Relaxed structures from a DFT study of O on N's site next to O on N's site in AlN (P63mc)

They can include metastable forms, forms that only their symmetry keeps from distorting, and reference structures, such as a clean host or a free molecule. Many lattices were held, and may come from another functional. Learned potentials proposed many of the starting structures, and made any amorphous part.

A supercell with the defect (36 Al, 34 N and 2 O atoms, charge -2), relaxed in r2SCAN:
72
Lattice="-7.7678 -2.6908 -4.9789 7.7678 2.6908 -4.9789 4.6607 -8.0725 4.9789" pbc="T T T"
N -1.621 -0.942 -8.111
N 1.62 -0.896 -8.055
Al -0.013 -1.699 -7.454
N 4.678 -4.412 -5.65
N -1.542 -4.485 -5.568
N 1.566 -4.491 -5.553
N -3.088 -1.826 -5.602
N 3.116 -1.813 -5.554
N 4.649 0.898 -5.607
N 0.01 -1.804 -5.538
Al 1.569 -6.301 -4.972
Al -3.093 -3.596 -4.982
Al 0.017 -3.6 -4.972
Al 4.66 -0.891 -4.987
Al 6.211 1.806 -4.998
Al 4.575 -6.184 -4.9
Al 3.132 -3.614 -4.946
Al -1.554 -0.909 -4.949
Al 1.573 -0.95 -4.888
N -4.666 -6.275 -3.098
N -1.544 -6.274 -3.124
N 1.57 -6.31 -3.061
N -3.076 -3.592 -3.084
N 0.038 -3.606 -3.073
N 3.117 -3.568 -3.054
N 6.211 -3.403 -3.148
N -1.432 -0.926 -3.058
N 4.65 -0.871 -3.094
N 7.785 -0.823 -3.058
N 1.594 -0.909 -3.002
O 6.191 -5.739 -2.635
Al 4.759 -4.602 -2.616
Al -3.107 -7.166 -2.532
Al 0.007 -7.165 -2.49
Al 3.238 -7.214 -2.453
Al 7.623 -4.583 -2.534
Al -4.639 -4.489 -2.478
Al -1.521 -4.494 -2.51
Al 1.6 -4.52 -2.486
Al -2.966 -1.816 -2.499
Al 3.146 -1.806 -2.461
Al 9.308 -1.787 -2.477
Al 6.227 -1.717 -2.496
Al 4.641 0.899 -2.502
Al 0.068 -1.82 -2.45
Al 5.758 -7.355 -2.228
N -0.037 -7.155 -0.595
N 1.541 -4.483 -0.58
N 4.641 -4.52 -0.624
N 7.773 -4.511 -0.599
N 10.862 -4.501 -0.64
N -1.539 -4.431 -0.624
N 0.025 -1.778 -0.563
N 3.122 -1.79 -0.571
N -1.569 -9.819 -0.535
N 3.002 -7.196 -0.478
N 6.238 -7.253 -0.395
Al 6.208 -3.618 -0.051
Al 0.038 -8.953 -0.043
Al 4.621 -6.325 -0.01
Al 7.758 -6.288 0.024
Al -1.567 -6.221 -0.018
Al 0.012 -3.562 0.025
Al 3.112 -3.604 -0.02
Al 1.574 -0.858 0.027
Al 1.498 -6.272 0.056
O 0.583 -8.826 1.654
N 1.492 -6.258 1.939
N 4.641 -6.271 1.903
N 7.753 -6.269 1.933
Al 3.074 -7.173 2.457
Al 6.187 -7.161 2.512

A supercell with the defect (36 Al, 34 N and 2 O atoms, charge -2), relaxed in HSE06:
72
Lattice="-7.7678 -2.6908 -4.9789 7.7678 2.6908 -4.9789 4.6607 -8.0725 4.9789" pbc="T T T"
N -1.617 -0.943 -8.109
N 1.617 -0.898 -8.052
Al -0.013 -1.707 -7.456
N 4.677 -4.41 -5.652
N -1.543 -4.485 -5.568
N 1.567 -4.491 -5.553
N -3.089 -1.826 -5.602
N 3.116 -1.812 -5.554
N 4.649 0.899 -5.607
N 0.01 -1.804 -5.541
Al 1.571 -6.301 -4.972
Al -3.093 -3.596 -4.982
Al 0.017 -3.6 -4.972
Al -1.554 -0.909 -4.951
Al 4.66 -0.891 -4.987
Al 6.212 1.806 -4.998
Al 4.572 -6.182 -4.901
Al 3.132 -3.613 -4.946
Al 1.572 -0.949 -4.888
N -4.667 -6.275 -3.099
N -1.543 -6.274 -3.125
N 1.571 -6.312 -3.061
N -3.077 -3.592 -3.083
N 0.039 -3.607 -3.073
N 3.118 -3.566 -3.054
N 6.212 -3.403 -3.147
N -1.43 -0.927 -3.059
N 4.65 -0.871 -3.094
N 7.785 -0.828 -3.059
N 1.594 -0.908 -3.002
O 6.191 -5.737 -2.635
Al 4.76 -4.597 -2.614
Al -3.107 -7.164 -2.533
Al 0.008 -7.164 -2.491
Al 3.238 -7.214 -2.452
Al 7.624 -4.582 -2.533
Al -4.64 -4.49 -2.478
Al -1.521 -4.494 -2.511
Al 1.602 -4.521 -2.487
Al -2.964 -1.816 -2.499
Al 0.069 -1.821 -2.45
Al 3.145 -1.805 -2.461
Al 9.308 -1.788 -2.477
Al 6.227 -1.718 -2.496
Al 4.642 0.9 -2.502
Al 5.758 -7.353 -2.227
N -0.038 -7.155 -0.596
N 1.541 -4.484 -0.581
N 4.64 -4.521 -0.624
N 7.774 -4.511 -0.599
N 10.862 -4.502 -0.642
N -1.539 -4.432 -0.625
N 0.025 -1.779 -0.563
N 3.122 -1.79 -0.57
N -1.57 -9.819 -0.534
N 3.003 -7.195 -0.476
N 6.237 -7.252 -0.394
Al 6.209 -3.619 -0.052
Al 0.037 -8.952 -0.042
Al 4.621 -6.323 -0.005
Al 7.758 -6.287 0.024
Al -1.568 -6.222 -0.018
Al 0.012 -3.564 0.023
Al 3.112 -3.604 -0.022
Al 1.572 -0.857 0.027
Al 1.497 -6.273 0.057
O 0.584 -8.825 1.655
N 1.492 -6.258 1.94
N 4.641 -6.27 1.905
N 7.753 -6.269 1.934
Al 3.073 -7.174 2.455
Al 6.187 -7.16 2.513

A supercell with the defect (36 Al, 34 N and 2 O atoms, charge -2), relaxed in PBEsol:
72
Lattice="-7.7678 -2.6908 -4.9789 7.7678 2.6908 -4.9789 4.6607 -8.0725 4.9789" pbc="T T T"
N -1.618 -0.935 -8.107
N 1.624 -0.901 -8.056
Al -0.011 -1.699 -7.454
N -1.543 -4.483 -5.563
N 1.565 -4.492 -5.552
N 4.68 -4.42 -5.642
N -3.095 -1.825 -5.598
N 3.117 -1.817 -5.552
N 4.653 0.896 -5.601
N 0.01 -1.802 -5.54
Al 1.571 -6.302 -4.974
Al -3.094 -3.595 -4.978
Al 0.017 -3.598 -4.969
Al -1.557 -0.909 -4.952
Al 4.661 -0.893 -4.984
Al 6.215 1.806 -4.997
Al 4.572 -6.192 -4.88
Al 3.132 -3.619 -4.943
Al 1.574 -0.948 -4.891
N -4.665 -6.279 -3.097
N -1.546 -6.277 -3.127
N 1.566 -6.313 -3.061
N -3.075 -3.595 -3.079
N 0.041 -3.608 -3.071
N 6.206 -3.396 -3.135
N -1.426 -0.928 -3.059
N 4.651 -0.866 -3.091
N 7.787 -0.821 -3.055
N 3.117 -3.566 -3.05
N 1.597 -0.904 -3.002
O 6.181 -5.739 -2.702
Al 4.747 -4.59 -2.612
Al -3.106 -7.17 -2.529
Al 0.003 -7.164 -2.487
Al 3.238 -7.2 -2.461
Al 7.625 -4.576 -2.54
Al -4.636 -4.494 -2.476
Al -1.52 -4.498 -2.51
Al 1.599 -4.524 -2.486
Al -2.958 -1.822 -2.492
Al 3.148 -1.802 -2.461
Al 9.308 -1.786 -2.476
Al 6.227 -1.706 -2.489
Al 4.639 0.905 -2.499
Al 0.073 -1.823 -2.449
Al 5.763 -7.357 -2.24
N -0.041 -7.157 -0.59
N 1.541 -4.486 -0.58
N 4.643 -4.523 -0.632
N 7.773 -4.513 -0.607
N 10.864 -4.503 -0.644
N -1.538 -4.434 -0.622
N 0.026 -1.781 -0.561
N 3.123 -1.792 -0.569
N -1.578 -9.821 -0.532
N 3.004 -7.195 -0.484
N 6.245 -7.247 -0.406
Al 6.209 -3.619 -0.055
Al 0.027 -8.954 -0.033
Al 4.623 -6.325 -0.015
Al 7.764 -6.286 0.025
Al -1.57 -6.222 -0.009
Al 0.012 -3.565 0.027
Al 3.113 -3.606 -0.022
Al 1.574 -0.861 0.024
Al 1.497 -6.273 0.056
O 0.592 -8.823 1.664
N 1.487 -6.258 1.941
N 4.639 -6.272 1.898
N 7.748 -6.267 1.935
Al 3.072 -7.175 2.451
Al 6.183 -7.159 2.515

A supercell with the defect (36 Al, 34 N and 2 O atoms, charge -2), relaxed in RPBE:
72
Lattice="-7.7678 -2.6908 -4.9789 7.7678 2.6908 -4.9789 4.6607 -8.0725 4.9789" pbc="T T T"
N -1.621 -0.934 -8.108
N 1.632 -0.903 -8.057
Al -0.011 -1.692 -7.455
N -1.542 -4.482 -5.56
N 1.565 -4.492 -5.552
N 4.682 -4.426 -5.635
N -3.096 -1.823 -5.596
N 3.119 -1.819 -5.551
N 4.654 0.895 -5.599
N 0.011 -1.801 -5.539
Al 1.57 -6.303 -4.973
Al -3.093 -3.594 -4.976
Al 0.018 -3.597 -4.969
Al -1.556 -0.906 -4.955
Al 4.662 -0.894 -4.982
Al 6.216 1.805 -4.997
Al 4.567 -6.195 -4.86
Al 3.131 -3.622 -4.941
Al 1.576 -0.945 -4.894
N -4.663 -6.281 -3.096
N -1.547 -6.279 -3.126
N 1.561 -6.314 -3.061
N -3.073 -3.597 -3.078
N 0.041 -3.607 -3.07
N 6.201 -3.39 -3.129
N -1.423 -0.926 -3.061
N 4.65 -0.864 -3.089
N 7.788 -0.817 -3.054
N 3.112 -3.561 -3.048
N 1.597 -0.9 -3.004
O 6.166 -5.744 -2.749
Al 4.733 -4.589 -2.616
Al -3.105 -7.173 -2.524
Al 0.001 -7.166 -2.483
Al 3.246 -7.193 -2.473
Al 7.622 -4.574 -2.543
Al -4.632 -4.497 -2.475
Al -1.518 -4.5 -2.51
Al 1.599 -4.525 -2.486
Al -2.951 -1.826 -2.488
Al 0.075 -1.822 -2.45
Al 3.148 -1.798 -2.46
Al 9.308 -1.785 -2.477
Al 6.228 -1.701 -2.486
Al 4.638 0.908 -2.498
Al 5.761 -7.36 -2.248
N -0.041 -7.158 -0.585
N 1.541 -4.485 -0.579
N 4.643 -4.524 -0.636
N 7.771 -4.515 -0.611
N 10.863 -4.503 -0.643
N -1.537 -4.435 -0.621
N 0.027 -1.781 -0.561
N 3.124 -1.793 -0.568
N -1.583 -9.822 -0.527
N 3.006 -7.191 -0.491
N 6.249 -7.243 -0.417
Al 6.208 -3.619 -0.056
Al 0.023 -8.957 -0.026
Al 4.625 -6.326 -0.017
Al 7.767 -6.285 0.027
Al -1.57 -6.223 -0.005
Al 0.012 -3.565 0.028
Al 3.114 -3.607 -0.022
Al 1.575 -0.862 0.025
Al 1.498 -6.272 0.055
O 0.59 -8.832 1.675
N 1.487 -6.257 1.941
N 4.64 -6.273 1.896
N 7.746 -6.267 1.937
Al 3.073 -7.175 2.452
Al 6.181 -7.158 2.521
